PBE+D3(BJ) gives Pt2SSe3 in P3m1 a unit cell dimension a of 3.725 Å, a lattice constant c of 9.518 Å, a density ρ of 9.569 g cm⁻³ and an average nearest-neighbor distance ⟨dNN⟩ of 2.491 Å.

PBEsol predicts that 2H-CuInO2 has a unit cell dimension a of 3.298 Å, a lattice constant c of 11.51 Å, a density ρ of 6.444 g cm⁻³ and an average nearest-neighbor distance ⟨dNN⟩ of 1.911 Å.

PBEsol gives wurtzite ZnO (biaxial ε∥ = -2.4%, (0001) plane) a unit cell dimension a of 3.152 Å, a lattice constant c of 5.338 Å, a density ρ of 5.883 g cm⁻³, an average nearest-neighbor distance ⟨dNN⟩ of 1.954 Å, a min. O–1NN distance of 1.954 Å and a maximum first-shell bond length around oxygen of 1.957 Å. When unstrained ZnO (P63mc) is measured, a = 3.25, c = 5.21 Å. When unstrained ZnO (zincite, P63mc) is measured, the density is 5.6 g/cm³.

PBE gives Ba2CuS3 in P-6 (under 1.5 GPa) a unit cell dimension a of 7.179 Å, a lattice constant c of 4.558 Å, a density ρ of 3.545 g cm⁻³, an average nearest-neighbor distance ⟨dNN⟩ of 2.476 Å, a min. Ba–1NN distance of 2.955 Å and a maximum first-shell bond length around barium of 3.127 Å.